CaY2HfO6 (R3) | DFT-r2SCAN | C15: 7.2 GPa